In2BiRbCl6 (R3) by DFT-r2SCAN (remark: doubtful: it relaxed to a cell whose proportions differ from the given one's by over 8%) => volume 34.0 Å³ per atom
Ca2SrF6 (P-31m), +0.8% biaxial strain in the (0001) plane by HISS => volume 17.0 Å³ per atom
GaAl3Cd4As4O4 (P1) by DFT-PBEsol => volume 18.7 Å³ per atom
SnPb3S4 (P4/mmm) by rSCAN => volume 26.1 Å³ per atom
Ti2Co3Al (P4/mmm) by AM05 => volume 12.2 Å³ per atom
Hf3S3SeTe2 (P31m) by r2SCAN+D3(BJ) => volume 25.9 Å³ per atom
Cu2ZrCa (P4/mmm) by DFT-r2SCAN => volume 19.6 Å³ per atom
GaCuAg2F6 (C2/m) by r2SCAN+SOC => volume 13.5 Å³ per atom
NiPdIn2 (P4/mmm) by HISS => volume 16.2 Å³ per atom
PbSnAu2Ag2O4 (C2), +0.5% biaxial strain in the (001) plane by DFT-r2SCAN => volume 17.5 Å³ per atom
AlCuBe2Te4 (I-42m) by vdW-DF2 => volume 27.2 Å³ per atom
Li4AuI2Cl (P2/m) by DFT-r2SCAN => volume 22.6 Å³ per atom
In3P2As (P63mc) by vdW-DF2 => volume 30.1 Å³ per atom
MgPb3S3Se (R3m) by DFT-HSE06 => volume 24.9 Å³ per atom
PtCuCaSi2 (I-4m2), +2.4% biaxial strain in the (001) plane by HSEsol => volume 16.9 Å³ per atom
AlBP2 (P-4m2), -1% uniaxial strain along [110] by PBEsol+D3(BJ) => volume 15.3 Å³ per atom